Measurements on TiZrO4 (orthorhombic, Pbcn) find a density of 5.15 g/cm³ (theoretical density from unit cell). Calculations on TiZrO4 (I-4m2) with DFT (PBE) yield a lattice constant a of 3.917 Å, a lattice constant c of 10.25 Å, a density of 4.289 g/cm³, a mean distance to the nearest neighbour of 1.997 Å and a mean distance from Zr to its 6 nearest neighbours of 2.090 Å.
With DFT (PBE), we obtain for Zn substituting for Pd in Pb2Pd (I4/mcm, No. 140) (1 of 8 replaced) a lattice constant a of 7.087 Å, a lattice constant c of 5.885 Å, a mean distance from the doped site to its 10 nearest neighbours of 3.031 Å and a change in volume per atom of 1.271 %.